DFT results

With r2SCAN+rVV10, we obtain for La3CO2I3 [P-1] a magnetic moment of 0.00 μB per atom.
With HSE06, we obtain for Au₂AgKSe₂ [C2/m] a theoretical minimum direct band gap of 2.59 eV, a density ρ of 6.27 g cm⁻³ and an energy relative to competing phases of -16 meV per atom.
Calculations on GaTeI [Pnma] with r2SCAN+rVV10 yield a ΔE_f of -0.49 eV/atom.
With r²SCAN, we obtain for Mn₃NaB₂O₉ [C2/m] a density ρ of 4.00 g cm⁻³, an energy relative to competing phases of 132 meV per atom, a cohesive energy of the solid of 5.37 eV/atom and a DOS(E_F) of 0.19 per eV per atom.
With HSE06, we obtain for YLiS₂ [P4/mmm] a theoretical VBM–CBM gap of 1.24 eV.
With r²SCAN, we obtain for BiLi₅O₄ [P1̄] a theoretical minimum direct band gap of 3.36 eV.
Calculations on Ga2Al4O9 [C2/m] with r²SCAN yield an atomic volume of 9.7 Å³/atom.
With r²SCAN, we obtain for FeAuSe2 [Pna21] an atomic volume of 23.7 Å³/atom.